Calculated properties

## bare Cu(111), reaction Ti(NMe2)4 → Ti(NMe2)3* + NMe2* (Ti(NMe2)4 = tetrakis(dimethylamido)titanium), 0.88 nm² cell
RPBE//r²SCAN+rVV10 results
remark: not checked against measurements
reaction energy (from the separated reactants to the adsorbed products, with the surface annealed): 1.81 eV

## Ge(111), with one H on each top Ge atom, etch step (*Ge)SiH2F + H2O(g) → *GeH + SiH2F(OH)(g) (H2O breaking the last Si-Ge back bond), 1.25 nm² cell
HSE06-D3(BJ)//r²SCAN+rVV10 with a ωB97M-V cluster correction results
remark: r2SCAN+rVV10 missed its lab check on barriers
activation barrier (from the adsorbed state): 1.16 eV
transition-state energy (relative to the separated reactants): 0.86 eV
reverse barrier (from the adsorbed products): 1.83 eV
overall barrier (largest rise from any state to a later one, desorption included): 1.16 eV

## gaseous GeH3(NiPr2), name: (diisopropylamino)germane
ωB97X-D3(BJ) results
largest H-Ge-N angle: 114 degrees

## amorphous InGaZnO4 (cooled at 270 K/ps), O atom (bonded to 1 In, 1 Ga and 1 Zn; to 2 In, 1 Ga and 1 Zn without the defect; 3.40 Å from the defect) at interstitial H (charge -1; as H on metal; nearest metals In at 1.9 Å, In at 1.9 Å, Zn at 2.9 Å, Ga at 3.1 Å and Zn at 3.7 Å)
LAK on r²SCAN geometries results
remark: such values missed their lab check; a learned potential made the glass; usually not the lowest form at this charge
quadrupole coupling C_Q of ¹⁷O: 2.52 MHz

## hydrolysis of the Si–O bond in SiH<sub>3</sub>–OSiH<sub>3</sub> (hydrogen silsesquioxane cluster model) in water, 3 further explicit waters, in pure water, associative path
LC-ωPBE-D3(BJ)/SMD//B3LYP-D4 results
remark: this method missed its lab check
Gibbs energy of the reactant complex relative to the separated reactants (25 °C): 24.2 kJ/mol
Gibbs energy of the intermediate relative to the separated reactants (adduct, 25 °C): 84.4 kJ/mol
Gibbs energy of the product complex relative to the separated reactants (25 °C): 28.7 kJ/mol

## alpha-NbO2 (space group I41/a), H on O's site, on the 16f site with 3 Nb neighbours at a mean 2.04 Å
DD-RSH-CAM results
distance from the H atom to its nearest neighbour, Nb (charge +1): 1.94 Å
displacement of the H atom from the lattice site (charge +1): 0.14 Å
distance from the H atom to its nearest neighbour, Nb (charge 0): 1.94 Å
displacement of the H atom from the lattice site (charge 0): 0.15 Å
distance from the H atom to its nearest neighbour, Nb (charge -1): 1.91 Å
displacement of the H atom from the lattice site (charge -1): 0.16 Å

## Si<sub>2</sub>ON<sub>2</sub> (space group Cmc2<sub>1</sub>), interstitial Cr, with the pure elements as reservoirs
r²SCAN with HSE06 band edges results
remark: a lower state may be missing; not checked against measurements
formation energy with Fermi level in mid gap: 2.63 eV
most stable charge with Fermi level in mid gap: 1 e

## adsorbed Al(CH<sub>3</sub>) on the (110) surface of tungsten, 1.14 nm² cell
r²SCAN+rVV10//rev-vdW-DF2 results
remark: not checked against measurements
mean formation energy per adsorbate (0.9 per nm², against Al(s), CH4(g) and H2(g)): -0.88 eV
mean formation energy per adsorbate (5.3 per nm², against Al(s), CH4(g) and H2(g)): -1.06 eV
mean formation energy per adsorbate (7.0 per nm², against Al(s), CH4(g) and H2(g)): -1.08 eV
mean formation energy per adsorbate (8.8 per nm², against Al(s), CH4(g) and H2(g)): -1.07 eV
mean formation energy per adsorbate (10.5 per nm², against Al(s), CH4(g) and H2(g)): -0.88 eV

## reaction Ti(SH)<sub>2</sub>(g) → Ti(SH)(g) + SH(g)
ωB97M-V//ωB97X-D3(BJ) results
remark: not checked against measurements
bond dissociation energy at 0 K: 3.74 eV

## wurtzite AlN with O on 6.25% of the anion sites and compensating vacancies on 2.08% of the cation sites, (0001) film at -2% biaxial strain, Al47N45O3 cell
PBEsol results
remark: the same calculation in r2SCAN+rVV10 missed its lab check
optical permittivity perpendicular to c: 4.38
optical permittivity along c: 4.64

## Ir (space group Fm-3m), (211) face
RPBE//rev-vdW-DF2 results
remark: not checked against measurements
surface energy: 2.47 J/m²

## elementary step MoF<sub>6</sub>* → MoF<sub>5</sub>* + F* on β-Mo<sub>2</sub>N(001) (Mo/N termination)
RPBE//rev-vdW-DF2 results
remark: this method puts whole depositions too far uphill
reaction energy (each species adsorbed separately): -2.12 eV

## single N-for-O substitution in an amorphous oxide with cation composition In:Ga:Zn = 5:1:3, at an O site originally bonded to In at 2.07 Å, Zn at 2.15 Å, In at 2.23 Å, In at 2.34 Å, Fermi level at the conduction band minimum, against ½N2 and ½O2
r2SCAN results
remark: a learned potential made the glass; not checked against measurements, and a related check on crystals missed; a single hole may be bound too weakly; one site in one model; may include the glass's own relaxation
formation energy (charge 0): 4.46 eV

## BN (space group F-43m), interstitial Ni
r²SCAN with HSE06 band edges results
remark: a lower state may be missing; a charge may not be stable
lowest stable charge: -2 e

## Al<sub>2</sub>O<sub>3</sub> on In<sub>3</sub>GaZn<sub>2</sub>O<sub>8</sub> (both amorphous), Ga atom (bonded to 4 O at 1.84 to 1.91 Å; 3.1 Å into the amorphous In3GaZn2O8 from the interface) in a stack
PBEsol ΔSCF on HSE06 geometries results
remark: atoms' shifts narrowly missed their lab check; one small model of the interface
core-level Ga 2p binding-energy shift (relative to the mean line inside the amorphous In3GaZn2O8): -0.43 eV
initial-state part of the Ga 2p shift (relative to the mean line inside the amorphous In3GaZn2O8): -0.46 eV
final-state (screening) part of the Ga 2p shift (relative to the mean line inside the amorphous In3GaZn2O8): 0.03 eV

## an isolated pair of neutral O and Pb atoms, lowest electronic state found, head-on collision, by centre-of-mass energy
scalar-relativistic MP2 results
remark: not checked against measurements
distance of closest approach (at 300 eV): 0.724 Å
distance of closest approach (at 1000 eV): 0.507 Å